Simulation summary

compound & case & method & remark & Fermi level above the amorphous Al$_{2}$O$_{3}$ VBM at which charge states -1 and -2 have equal formation energy [eV] \\
\hline
interstitial O near the interface of amorphous Al2O3 on amorphous SiO2 & 3.4 Å into the amorphous Al2O3 from interface 1, bonded to 1 O + 1 Si at charge +1, bonded to 2 Si at charge -2 & TASK & one site in one model; one charge is only metastable; includes a wider rearrangement of the stack; the defect moves or rebonds away from this site; not converged with the cell's size; an unsure charge correction; its depth differs with its charge; the same calculation in HSE06 missed its lab check & -1.51 \\